Calculated properties

monoclinic Hf1 Rb1 S3 Tl1 [P2₁/m] / HSE06 / theoretical band gap 2.02 eV
Cs2Cu3ZrF12 [R-3m] / HSE06 / theoretical band gap 4.71 eV
monoclinic O8 P2 Ta1 Tl1 [C2/m] / r2SCAN / theoretical band gap 3.72 eV
orthorhombic Au1 Ba1 Ga2 Si1 [Imm2] / r2SCAN / theoretical band gap 0.00 eV
Zn2Fe(PO4)2·4H2O [P21/c] / HSE06 / theoretical band gap 3.68 eV
Hf7TiO16 [P-1] / HSE06 / theoretical band gap 4.57 eV
hexagonal Ba1 P3 Th2 [P6₃/mmc] / HSE06 / theoretical band gap 0.00 eV
rhombohedral K1 O2 Y1 [R-3m] / GW (G0W0 from r2SCAN) / theoretical band gap 6.51 eV
BiSbS3 [Pnma] / HSE06 / theoretical band gap 1.71 eV
monoclinic Au1 Zn13 [C2/m] / r2SCAN / theoretical band gap 0.00 eV
tetragonal Au5 Mg4 Y1 [P4/mmm] / r2SCAN / theoretical band gap 0.00 eV
tetragonal MgTiO₃ (magnesium titanate) [I4/mcm] / HSE06 / theoretical band gap 3.75 eV; vs lab value: MgTiO3 (geikielite, R-3): band gap = 3.7 eV
Ba4CuInS6 [P21/c] / HSE06 / theoretical band gap 2.49 eV
monoclinic Mg1 O4 Sc1 V1 [C2/m] / HSE06 / theoretical band gap 3.05 eV
monoclinic F2 I1 Lu1 O3 [C2] / HSE06 / theoretical band gap 5.37 eV
monoclinic Br2 Ce2 Cl3 [C2/m] / HSE06 / theoretical band gap 1.11 eV
tetragonal Mo1 O6 Sr2 V1 [P4/mmm] / HSE06 / theoretical band gap 0.00 eV
Pd2PtZn4 [Cmmm] / r2SCAN / theoretical band gap 0.00 eV
tetragonal Bi2 In1 Pd7 Te2 [I4/mmm] / r2SCAN / theoretical band gap 0.00 eV
In2BiSb [P-4m2] / r2SCAN+rVV10 / theoretical band gap 0.00 eV
C14H18Ag2I4N2 [P-1] / HSE06 / theoretical band gap 2.53 eV
monoclinic Mg3 N6 Sc2 U1 [C2/m] / HSE06 / theoretical band gap 2.73 eV
orthorhombic Ag1 Cr1 S4 Sn1 [Imma] / HSE06 / theoretical band gap 1.39 eV
orthorhombic Ca1 Cu1 Sc1 Se1 Te2 [Cmcm] / HSE06 / theoretical band gap 1.04 eV
Ba3CeInS6 [R-3c] / HSE06 / theoretical band gap 3.15 eV
tetragonal Co6 Fe1 Ti1 [P4/mmm] / r2SCAN / theoretical band gap 0.00 eV
monoclinic Ce1 Li3 Se6 Y2 [C2/m] / HSE06 / theoretical band gap 2.41 eV
trigonal Ce1 K3 O6 Sb2 [P-3m1] / HSE06 / theoretical band gap 2.30 eV
monoclinic Ac2 Co1 O6 Rh1 [P2₁/c] / HSE06 / theoretical band gap 1.10 eV
monoclinic Ac1 K2 Na2 O4 [C2/m] / r2SCAN / theoretical band gap 0.00 eV
orthorhombic In1 Ir1 Mg1 [Fddd] / r2SCAN / theoretical band gap 0.00 eV
tetragonal Ba4 O1 Pd2 [I4/mmm] / r2SCAN / theoretical band gap 0.00 eV